formula  space group  case  theory  remark  result
HfAl$_{2}$O$_{5}$ in the amorphous state  -  one H2 molecule, deepest energy well in a single cell, centered 2.39 Å from the closest atom of the undisturbed matrix, with a closest contact of 2.16 Å between H and O  r2SCAN+rVV10  not checked against measurements; a learned potential made the glass; for the intact gas, which may also react with the glass  dissolution energy (referenced to the free gas, negative if favorable) 0.13 eV; solution-energy zero-point correction ΔE$_{ZPE}$ 0.14 eV
an extra Ir atom in amorphous AlN  -  charge +2, Fermi level at mid-gap, mean over cells' lowest sites  DD-PBE0 on r2SCAN geometries  not checked against measurements; a learned potential made the glass; charge or spin leaves the guest in some cells  solution energy relative to a free Ir atom -3.04 eV
Ti$_{2}$CN  I4$_{1}$/amd, no. 141  F interstitial, most stable site, F takes a site of N and pushes that atom out, F next to 6 Ti and 2 C and 1 N, one N atom moved from its own site to a site of C, host C displaced off the lattice sites, F taken from F2 gas  r2SCAN meta-GGA  not checked against measurements; the lowest interstitial has a host atom off its site, which may take a high barrier to reach; in the undisturbed crystal it would dissolve less, bind to vacancies much more strongly and perhaps move faster  solution energy without ZPE correction 1.08 eV; E$_{sol}$ (with ZPE) 1.10 eV
TaN  P-6m2  Hf on Ta's site  PBEsol on r2SCAN geometries  not checked against measurements  defect formation energy of dissolved Hf, chemical potentials fixed by bulk Hf and bulk Ta -0.31 eV
Nb atom inserted into amorphous Ru$_{50}$Ti$_{50}$  -  optimized from starting points in the largest free-volume pockets, avg. over sites  PBEsol on r2SCAN geometries  not checked against measurements; a learned potential made the glass  dissolution energy relative to bulk Nb 0.21 eV; solution energy at the transition state of the lowest-barrier hop (bulk Nb reference) 1.53 eV
LaAlO$_{3}$ in the amorphous state  -  one H2 molecule, deepest energy well in a single cell, centered 2.38 Å from the closest atom of the undisturbed matrix, with a closest contact of 2.18 Å between H and O  r2SCAN on r2SCAN+rVV10 geometries  not checked against measurements; a learned potential made the glass; a lower site may be missing  dissolution energy (referenced to the free gas, negative if favorable) 0.17 eV
CuAl$_{2}$  I4/mcm, no. 140  Sb atom occupying an Al lattice site  RPBE on r2SCAN geometries  not checked against measurements  defect formation energy of dissolved Sb, chemical potentials fixed by bulk Sb and bulk Al 0.71 eV
Ta$_{2}$AlC  P6$_{3}$/mmc, no. 194  chlorine trapped by the carbon vacancy, Cl with 6 Ta and 6 C neighbors, incl. vacancy formation, μ_Cl from HCl with H$_{2}$ released, μ_C from pure C  RPBE on rescaled r2SCAN geometries  not checked against measurements; a site further from the vacancy may bind it more  solution energy without ZPE correction 6.66 eV; E$_{sol}$ incl. r2SCAN ZPE 6.67 eV
RuO2  P42/mnm  interstitial Cl, most stable site, Cl takes a site of O and pushes that atom out, Cl next to 3 Ru and 8 O, host O displaced off the lattice sites, Cl taken from Cl2 gas  PBEsol on rescaled r2SCAN geometries  not checked against measurements; run without spin, though r2SCAN would give the crystal moments  solution energy without ZPE correction 4.97 eV; E$_{sol}$ incl. r2SCAN ZPE 5.02 eV
TaSi$_{2}$  P6$_{2}$22, no. 180  Pd atom occupying a Si lattice site  PBEsol on r2SCAN geometries  not checked against measurements  defect formation energy of dissolved Pd, chemical potentials fixed by bulk Pd and bulk Si 0.76 eV
MoC  P$\bar{6}$m2, no. 187  Ir atom occupying a Mo lattice site, Δμ$_{i}$ ≤ 0 and vacancy E$_{f}$ ≥ 0 as the only bounds on the rich limits, no limits from other compounds  PBEsol on r2SCAN geometries  not checked against measurements  defect formation energy of dissolved Ir, Mo-rich chemical potentials, bulk Ir reference 1.48 eV; defect formation energy of dissolved Ir, C-rich chemical potentials, bulk Ir reference 1.03 eV
an extra Nb atom in amorphous Si3N4  -  charge 0, mean over cells' lowest sites  DD-PBE0 on r2SCAN geometries  not checked against measurements; a learned potential made the glass; the guest binds to a flaw of the glass in some cells  solution energy relative to a free Nb atom -5.01 eV